Crystal, Theory, Distance to the nearest Mo atom (at its lowest site) [Å], Height above the clean surface's outermost atom (at its lowest site) [Å], Bader charge (at its lowest site) [e], Magnitude of its Hirshfeld spin moment (at its lowest site) [μB]
Nb adatom on Mo(100), PBEsol, 2.57, 1.46, 0.13, 0.00